one Ta atom on free-standing pristine monolayer 1T-PtSe2 by RPBE on r²SCAN+rVV10 geometries (remark: the same calculation in r2SCAN+rVV10 missed its lab check; may not be converged; at its deepest site the atom has taken the place of one Pt, which it pushed off) → E_bind at the most favourable binding site, free-atom reference, positive when bound 6.65 eV
GaAs, P_i, charge -1, no free-carrier scattering, 1e20 defects/cm³ by HSE06 (partly with r²SCAN force constants) + T-matrix and Boltzmann transport (remark: the same calculation in r2SCAN missed its lab check on dopants that give free carriers; the defect's scattering is probably a little low; from a small supercell, whose images affect the defect strongly) → κ_L (300 K, boundary MFP 20 nm) 5.24 W/(m K), κ_L (300 K, boundary MFP 100 nm) 9.23 W/(m K), κ_L (300 K, boundary MFP 1000 nm) 14.0 W/(m K)
the gas-phase abstraction Cu(hfac)(cod) + OH → Cu(cyclo[CH2CH2CHCHCH2CHCHCH])(hfac) + H2O, cod: 1,5-cyclooctadiene, hfac: hexafluoroacetylacetonate by ωB97X-D3(BJ) → change in entropy from reactants to products at 298 K and 1 bar 14.1 J/(mol K), zero-point vibrational energy contribution to the heat of reaction -2.8 kJ/mol
lone sulfur adatom on monolayer WSe2 by r²SCAN+rVV10 → shortest distance to an Se atom at the transition state of the lowest-barrier hop 2.70 Å, vertical distance above the clean surface's outermost atom at the saddle of the minimum-barrier hop 2.42 Å, QTAIM (Bader) charge at the saddle point of the lowest-barrier hop -0.21 e, magnitude of the Hirshfeld atomic spin population N↑ − N↓ of the adatom at the easiest hop's saddle point 1.52 μ_B
Ni3Si (space group No. 221), He_i, under 1 bar of He, if no compound forms by RPBE on rescaled r²SCAN geometries (remark: not checked against measurements) → log10 of the helium solubility (atoms per host atom) at 100 °C -74.7, log10 of the helium solubility (atoms per host atom) at 400 °C -44.1, log10 of the helium solubility (atoms per host atom) at 800 °C -29.9
AlN, (Y_Al–C_N) defect complex, charge 0, spin 1/2, about C3v symmetry, nucleus: N with 4 Al at 1.88 to 1.90 Å, 2.88 Å from the atom with the most spin, mean of 3 alike by HSE06 → isotropic hyperfine parameter A_iso of ¹⁴N 7.27 MHz, ¹⁴N dipolar HFCC A_dip (A∥ = A_iso + 2A_dip) 2.53 MHz, ¹⁴N nuclear quadrupole coupling constant 0.16 MHz, quadrupolar asymmetry parameter η_Q 0.25, Voronoi spin population of the atom 0.045 electrons, s-projected spin magnetization within the atom's PAW sphere 0.003 electrons
gaseous SiH2I, name: iodosilyl radical by binary-encounter-Bethe (BEB) theory on G0W0 levels//ωB97X-D3(BJ) (remark: this method missed its lab check) → total electron ionization (EI) cross-section maximum 10.2 Å²
rearranged fluorinated wurtzite ZnO(10-10) with surface F, after 0.7 O/nm² are each replaced by 2 F, reaction O(surface) + 2 HF(g) → 2 F(surface) + H2O(g), 1.34 nm² cell by RPBE//r²SCAN+rVV10 (remark: not checked against measurements) → mean ΔE_rxn from zero up to this coverage -0.41 eV